a-GaZnO (Ga:Zn = 5:1), Ga atom (bonded to 4 O; to 5 O without the defect; 2.97 Å from the defect) at interstitial H (charge -1; as a hydroxyl; nearest metals Ga at 2.4 Å, Zn at 2.5 Å, Zn at 2.5 Å, Ga at 2.6 Å and Ga at 2.7 Å)
functional: r2SCAN
remark: not checked against measurements; a learned potential made the glass; metals trap two of the electrons; includes a lasting rearrangement of the glass; without the cell's charged background, about 0.2 eV higher per unit of positive charge; with the core hole its sign may differ
Ga 1s binding energy shift without final-state effects, relative to the Ga average in the defect-free film: 0.56 eV
initial-state gallium 1s core-electron binding energy minus that of the same atom without the defect: 0.58 eV

a-InGaO (In:Ga = 1:2), Ga atom (bonded to 4 O; to 5 O without the defect; 2.29 Å from the defect) at an O vacancy (charge 0; the missing O was bonded to 1 In and 3 Ga; nearest metals Ga at 1.6 Å, Ga at 1.7 Å, Ga at 2.3 Å, In at 2.7 Å and Ga at 3.2 Å)
functional: r2SCAN
remark: not checked against measurements; a learned potential made the glass; with the core hole its sign may differ
Ga 1s binding energy shift without final-state effects, relative to the Ga average in the defect-free film: 0.37 eV
initial-state gallium 1s core-electron binding energy minus that of the same atom without the defect: 0.26 eV

a-InGaO (In:Ga = 1:5), Ga atom (bonded to 5 O; 3.40 Å from the defect) at interstitial H (charge -1; as a hydroxyl; nearest metals Ga at 2.3 Å, Ga at 2.8 Å, Ga at 2.8 Å, Ga at 2.8 Å and Ga at 3.2 Å)
functional: r2SCAN
remark: not checked against measurements; a learned potential made the glass; the structure isn't a minimum in HSE06; metals trap two of the electrons, and in HSE06 such forms are almost never as stable as charge +1; without the cell's charged background, about 0.2 eV higher per unit of positive charge; with the core hole its sign may differ
Ga 1s binding energy shift without final-state effects, relative to the Ga average in the defect-free film: -0.26 eV
initial-state gallium 1s core-electron binding energy minus that of the same atom without the defect: -0.02 eV